Simulation summary

## scandium trialuminide (Pm-3m), Os in solid solution, rich limits set by the pure elements or spontaneous vacancies, ignoring other compounds
PBEsol on r2SCAN geometries results
remark: the same calculation in r2SCAN missed its lab check
equilibrium activation energy of diffusion by Al vacancies, from its most stable site (Al-rich): 3.87 eV
equilibrium activation energy of diffusion by Al vacancies, from its most stable site (Sc-rich): 3.24 eV

## platinum dialuminide (Fm-3m), Ni in solid solution, rich limits set by the pure elements or spontaneous vacancies, ignoring other compounds
RPBE on r2SCAN geometries results
remark: the same calculation in r2SCAN missed its lab check
equilibrium activation energy of diffusion by Al vacancies, from its most stable site (Pt-rich): 1.57 eV
equilibrium activation energy of diffusion by Al vacancies, from its most stable site (Al-rich): 5.39 eV

## AuAl2 (Fm-3m), dissolved Ca, rich limits set by the pure elements or spontaneous vacancies, ignoring other compounds
r²SCAN results
remark: this method missed its lab check; may not be converged with the cell's size; this route is in doubt
equilibrium activation energy of diffusion by Al vacancies, from its most stable site (Au-rich): 1.66 eV
equilibrium activation energy of diffusion by Al vacancies, from its most stable site (Al-rich): 2.38 eV

## niobium trialuminide (I4/mmm), Ag in solid solution, rich limits set by the pure elements or spontaneous vacancies, ignoring other compounds
PBEsol on r2SCAN geometries results
remark: the same calculation in r2SCAN missed its lab check
equilibrium activation energy of diffusion by Al vacancies, from its most stable site (Nb-rich): 3.37 eV
equilibrium activation energy of diffusion by Al vacancies, from its most stable site (Al-rich): 4.18 eV